Calculated properties

ordered MgS₀.₅Te₀.₅ (space group P3m1, trigonal), [0001] axis strained uniaxially by -3% / DFT (LDA) / mean atomic volume: 26.4 Å3/atom